Simulation summary

MS-B86bl gives the In_Al defect (13-fold site) in Zr₅Al₄ (space group P6₃/mcm) (1 in 16) a DOS within ~0.4 eV of E_F of 0.849 states/eV per atom. rVV10 predicts that a two-dimensional crystal of La₂SnI₂ (space group P3̄m1) (2 layers) (remark: doubtful: the gap is so narrow that the bands may be inverted) has an electron effective mass m* of 0.22 m_e. SCAN+rVV10 gives a (101) slab of NbPd (about 9 Å thick ({111} on the underlying cubic axes)) a DOS within ~0.2 eV of E_F of 0.917 states/eV per atom. MS1 gives a sheet of InSnCrF6 (space group P3) (2 layers) (remark: doubtful) an E_vac − E_VBM of 7.90 eV. DFT-HSE06 predicts that the Sr₂HgGe(110) surface (space group Fm3̄m) (8.2 Å film) has a calculated band gap E_g of 0.00 eV. DFT-HSE06 predicts that the MnRhCoZn(110) surface (space group F4̄3m) (8.2 Å film) (remark: doubtful) has a work function Φ of 4.29 eV. DFT-PBEsol predicts that the Ti_Ta defect in Ba₃Ta₂O₈ (space group R3̄m) (1 in 4) has a total magnetization of the cell of 1 Bohr magnetons and a largest atomic spin magnetic moment of 0.273 Bohr magnetons. WC gives RhNi₃Al₄ (space group P4/mmm) a DOS within ~0.2 eV of E_F of 0.369 states/eV per atom. r2SCAN+D4 gives a neutral Ga vacancy (site 2 of 2) in InGa4N5 (space group Imm2) (30-atom cell, from the pure elements) (remark: doubtful: it includes the strain energy of another functional's geometry) a formation energy E_f of 7.62 eV. r2SCAN+rVV10 gives the Sb_As defect in InGa₃P₃As (space group R3m) (1 in 4) a calculated largest E_g near the Fermi energy of 0.311 eV and a calculated HOMO-LUMO energy gap ΔE_HL of 0.311 eV. OFR2 predicts that Pt₄GaSn (space group P4/mmm) has a DOS within ~0.4 eV of E_F of 0.344 states/eV per atom. MACE-MPA-0 (machine-learned potential) gives the Li_Ag defect in PtAgCu₅Al (space group R3m) (1 in 4) a substitution energy E_sub of -0.93 eV. N12 predicts that a neutral Li interstitial in Na2PdO3 (space group C2/m) (36-atom cell) has a calculated HOMO-LUMO energy gap ΔE_HL of 0.266 eV. DFT (LDA) gives the SrRhAs(001) surface (space group P2₁3) (6.5 Å film) (remark: doubtful: it includes the strain energy of another functional's geometry) a surface energy γ of 1.13 J/m^2. mTASK gives the ordered GaP₀.₆As₀.₄(100) surface (space group Imm2) (7.8 Å film) an E_vac − E_VBM of 5.39 eV. HISS predicts that the Cs₅F₄Cl(110) surface (space group C2/m) (8.1 Å film) (remark: doubtful: it includes the strain energy of another functional's geometry) has a surface energy γ of 0.20 J/m^2.